Zn2BeO3 (Imm2, #44), Tb_Zn, in the growth regime where the defect forms most readily
functional: r²SCAN with HSE06 band edges
formation energy with Fermi level at valence band top (charge +1): -0.95 eV
formation energy with Fermi level at valence band top (charge 0): 2.56 eV

La2Au3Ga4Al (P-4m2), (100) surface, ending in LaAuGa2Al over LaAu2Ga2
functional: r2SCAN meta-GGA
work function: 4.04 eV

YAg3P2S8 (C2/c, #15), (110) slab, terminated by AgS over Ag and S, from the bulk band edges
functional: r2SCAN meta-GGA
electron affinity: 3.12 eV

K2HgCl4·H2O (Pbam, #55), (101) slab, terminated by K over KH
functional: r2SCAN meta-GGA
tensile surface stress averaged over directions: 0.2 N/m

Sr13Al6Si8O (C2/m), neutral Si vacancy, site 4i at 0.13 0 0.96, Si-rich
functional: r2SCAN meta-GGA
unrelaxed formation energy: 2.02 eV

CPO-27-Cu (C8H2Cu2O6), (02-21) slab, terminated by O over 2 O (out of HCO2), HC (out of HCO2) and Cu, from the bulk band edges
functional: r²SCAN+rVV10
electron affinity: 5.41 eV

Tl3BS3 (P2_1/m, #11), S_B
functional: HSE06 hybrid DFT
transition level above valence band (+1/-1): 1.01 eV
transition level below conduction band (+1/-1): 0.75 eV

SrGa2Ge2O8 (P2_1/c, #14), V_Ga, lattice site 4e (0.43, 0.08, 0.73), growth environment where the defect forms most readily
functional: r²SCAN with HSE06 band edges
remark: further charges may be stable
formation energy with Fermi level at valence band top (charge -3): 14.21 eV

In2GeS4 (Pnma, #62), In_i
functional: r²SCAN with HSE06 band edges
unpaired electrons (charge +3): 0.00
unpaired electrons (charge +2): 1
unpaired electrons (charge +1): 0.00

InF3 (R-3c, #167), Mg_In
functional: r²SCAN with HSE06 band edges
remark: further charges may be stable
zero phonon line (electron capture at charge 0): 3.47 eV
relaxation energy (electron capture at charge 0): 2.05 eV
mean phonon energy (electron capture at charge 0): 37 meV
lower bound on the Huang Rhys factor (electron capture at charge 0): 55.5
classical barrier to nonradiative capture (electron capture at charge 0): 0.25 eV
emission peak if radiative (electron capture at charge 0): 1.42 eV

Sr5SeS4 (C2/m, #12), (101) slab, terminated by Sr5SeS4 over Sr5SeS4, from the bulk band edges
functional: HSE06 hybrid DFT
ionization potential: 5.09 eV

Mg2CdO3 (P-3m1, #164), (10-10) slab, terminated by O (out of MgO) over Mg (out of MgO) and CdO, from the bulk band edges
functional: r2SCAN meta-GGA
ionization potential: 8.03 eV

spinel ZnIn2O4 (Fd-3m), (111) surface, ending in half a plane of In over Zn
functional: r2SCAN meta-GGA
tensile surface stress averaged over directions: -1.3 N/m

In4Se3 (Pnnm, #58), O_Se, at (0.35, 0.1, 0), Wyckoff 4g, synthesis conditions most conducive to this defect
functional: r²SCAN+rVV10 with HSE06 band edges
formation energy with Fermi level at valence band top (charge 0): 0.89 eV
formation energy with Fermi level at valence band top (charge -2): 2.77 eV

KCa4(BO3)3 (Ama2), O vacancy, site 4b at 0.25 0.03 0.59
functional: r²SCAN with HSE06 band edges
remark: further charges may be stable
zero phonon line (hole capture at charge 0): 3.64 eV
relaxation energy (hole capture at charge 0): 1.45 eV
mean phonon energy (hole capture at charge 0): 87 meV
lower bound on the Huang Rhys factor (hole capture at charge 0): 16.7
classical barrier to nonradiative capture (hole capture at charge 0): 0.82 eV
emission peak if radiative (hole capture at charge 0): 2.19 eV

MgZn3S4 (P-43m, #215), Zn_S
functional: DD-RSH-CAM
remark: further charges may be stable
transition level above valence band (0/-1): 3.79 eV
transition level below conduction band (0/-1): 0.58 eV
transition level above valence band (-1/-2): 4.32 eV
transition level below conduction band (-1/-2): 0.04 eV